- tetragonal In₃GaN₄ (space group I-42m, tetragonal): an estimate of the branch point (r2SCAN) branch-point energy relative to the valence band maximum 1.35 eV
- tetragonal Sr₂SiB₂O₇ (space group P-42₁m, tetragonal): r2SCAN mean atomic volume 11 Å3/atom
- K₂Te(111) (Fm-3m)/AuBr(001) (P4₂/ncm) interface: r2SCAN+rVV10 work of separation W_sep 0.220 J m⁻², shortest interatomic distance across the interface 3.23 Å, interface dipole potential -0.845 eV
- CdTe(110) (F-43m) covered by InP(110) (F-43m): r2SCAN+rVV10 with HSE06 band edges valence band discontinuity ΔE_v (positive if higher in the film) 0.107 eV, conduction band discontinuity ΔE_c (positive if higher in the film) 0.197 eV
- LuVO₄(110) (I4₁/amd)/4H SiC(10-10) interface: r2SCAN+rVV10 work of separation W_sep 2.03 J m⁻², shortest interatomic distance across the interface 1.64 Å, interface dipole potential -0.214 eV
- Fm-3m RbF(100) on Immm CsO(011): r2SCAN+rVV10 work of separation W_sep 0.168 J m⁻², shortest interatomic distance across the interface 3.22 Å, interface dipole potential 0.237 eV
- ErAs(100) (Fm-3m)/ZnS(110) (F-43m) interface: r2SCAN+rVV10 (remark: this method failed a lab check: work of separation) work of separation W_sep 0.544 J m⁻²
- triclinic Hf₄Zr₂O₁₁ (space group P-1, triclinic): r2SCAN ρ_calc 8.54 g cm⁻³, E_coh 7.62 eV atom⁻¹
- InAs/Al₀.₆₈₇₅Ga₀.₃₁₂₅As₀.₃₁₂₅Sb₀.₆₈₇₅ heterojunction, strained to InP (001): HSE06+SOC conduction band discontinuity ΔE_c (positive if higher in the second layer) 1.14 eV, valence band discontinuity ΔE_v (positive if higher in the first layer) -0.168 eV, calculated E_g(first layer) 0.319 eV, calculated E_g(second layer) 1.29 eV
- SiC(110) (F-43m) covered by CdF₂(110) (Fm-3m): r2SCAN+rVV10 with HSE06 band edges valence band discontinuity ΔE_v (positive if higher in the film) -4.27 eV, conduction band discontinuity ΔE_c (positive if higher in the film) -1.27 eV
- LaRh(010) (Cmcm)/CaF₂(111) (Fm-3m): r2SCAN+rVV10 with HSE06 band edges (remark: this method failed a lab check: a barrier's change between two metals on one substrate) Φ_Bn 1.85 eV, Φ_Bp 7.64 eV
- SrS₂(112) (I4/mcm) covered by SrCl₂(110) (Fm-3m): r2SCAN+rVV10 with HSE06 band edges valence band discontinuity ΔE_v (positive if higher in the film) -3.49 eV, conduction band discontinuity ΔE_c (positive if higher in the film) 0.785 eV
- Im-3m K(110) on Fm-3m HfB12(111), fit 4: r2SCAN+rVV10 shortest interatomic distance across the interface 2.79 Å
- Si₁₋ₓGeₓ (x = 0.90625)/Si₁₋ₓGeₓ (x = 0.59375) heterojunction, strained to Si₀.₃₇₅Ge₀.₆₂₅ (001): HSE06+SOC conduction band discontinuity ΔE_c (positive if higher in the second layer) -0.185 eV, valence band discontinuity ΔE_v (positive if higher in the first layer) 0.315 eV, calculated E_g(first layer) 0.802 eV, calculated E_g(second layer) 0.931 eV
- InₓGa₁₋ₓAs (x = 0.3125)/GaAs₁₋ₓSbₓ (x = 0.25) heterojunction, strained to In₀.₃₇₅Al₀.₆₂₅As (001): HSE06+SOC conduction band discontinuity ΔE_c (positive if higher in the second layer) 0.262 eV, valence band discontinuity ΔE_v (positive if higher in the first layer) -0.239 eV, calculated E_g(first layer) 0.719 eV, calculated E_g(second layer) 0.742 eV
- Ti(0001) (P6₃/mmc)/Li₂S(111) (Fm-3m) interface: r2SCAN+rVV10 shortest interatomic distance across the interface 2.63 Å, interface dipole potential 2.99 eV
- TaN(100) (Fm-3m)/SrZnO₂(101) (Pnma): r2SCAN+rVV10 with HSE06 band edges (remark: this method failed a lab check: a barrier's change between two metals on one substrate) Φ_Bn 0.336 eV, Φ_Bp 3.52 eV
- SnF₄(001) (I4/mmm)/PbZrO₃(001) (Pbam) interface: r2SCAN+rVV10 work of separation W_sep 0.604 J m⁻², shortest interatomic distance across the interface 2.29 Å, interface dipole potential 1.95 eV
- BaTiO₃(010) (Amm2) covered by MgAl₂O₄(110) (Fd-3m), lattice match 2: r2SCAN+rVV10 with HSE06 band edges valence band discontinuity ΔE_v (positive if higher in the film) -0.553 eV, conduction band discontinuity ΔE_c (positive if higher in the film) 3.20 eV
- ZnO/MgₓZn₁₋ₓO (x = 0.375) heterojunction, strained to Cd₀.₂₄Zn₀.₇₆O (10−10): HSE06+SOC (remark: this method failed a lab check: barrier for holes) valence band discontinuity ΔE_v (positive if higher in the first layer) 0.278 eV
- SnO₂(110) (P4₂/mnm)/CrSBr(001) (Pmmn) interface: r2SCAN+rVV10 work of separation W_sep 0.250 J m⁻², shortest interatomic distance across the interface 3.04 Å, interface dipole potential 0.103 eV
- 2L-GeS: r2SCAN+rVV10 ideal work of separation 0.454 J m⁻², shear stiffness 42.4 GPa/nm, interlayer distance between facing atomic planes 2.64 Å
- Bi₂Te₃(0001) (R-3m) covered by ZnTe(111)B (F-43m): r2SCAN+rVV10 with HSE06 band edges valence band discontinuity ΔE_v (positive if higher in the film) 1.05 eV, conduction band discontinuity ΔE_c (positive if higher in the film) 2.82 eV
- Ce(001)–KMgF₃(110) interface: r2SCAN+rVV10 interfacial separation 1.79 Å